Computed values

Ga2O3 (gallia) [R-3], wavelength: 193, thickness: 1200, diameter: 40, bias: 3, gap: HSE06, bands: semilocal | a photodiode's simulation (drift-diffusion, with HSE06's gap and AMSET on r2SCAN's bands) | quantum efficiency at a wavelength of 193 nm: 100 % | J_sat: 3155.8 A/cm²
GaMo4Se4S4 [F-43m] | r2SCAN, with HSE06's ε∞ | ε(0): 10
K2Mn2VO4(AsO4) [R3] | r2SCAN+U | position of the strongest infrared absorption line: 730 cm^-1 | integrated intensity of the strongest infrared band: 3773 km/mol per formula unit | volume-normalized sum of all IR mode intensities: 34.48 km/mol per Å³ | ratio of strongest-line to total infrared intensity (I_max/I_tot): 49 % | frequency of the highest optical mode at q = 0 neglecting LO–TO splitting: 923 cm^-1
SnGeO4 [Cmmm], temperature: 300 | Boltzmann equation in PET-MAD, on a structure that the potential relaxed and DFT didn't | relative coherence contribution to the lattice thermal conductivity at 300 K (BTE, machine-learned potential): 0.82 % | four-phonon scattering rate normalized to the total rate for heat-carrying phonons at 300 K (BTE with MLP force constants): 3.9 % | phonon MFP at 50% of cumulative κL at 300 K from the Boltzmann transport equation with an MLIP: 63.8 nm | BTE-calculated a-axis lattice thermal conductivity κL at T = 300 K using a machine learning potential (MLP): 24.80 W/(m·K) | κL along b at 300 K (BTE, MLIP): 33.46 W/(m·K) | lattice thermal conductivity along [001] at 300 K obtained by solving the BTE with MLIP force constants: 38.08 W/(m·K)
AgGaSi2As4 [I-4], (1 0 0) slab | DFT-r2SCAN | surface energy σ: 0.6 J m⁻²
Ba2Ni2Cu [Cm] | DFT-r2SCAN | atomic volume: 28 Å³ per atom
Li4Bi3 [I4/mmm] | r2SCAN, for the best-conducting or the mean polarisation (remark: above a zero of ε1 at 2.67 eV that is too damped to count) | energy of the first plasmon for the polarisation of highest conductivity or averaged over polarisations: 13.15 eV
Cs2BaW2O8 [C2/c], temperature: 300 | Boltzmann equation in the hybrid HSE06 | avg. phonon linewidth/frequency (300 K, BTE, HSE06): 11.88 %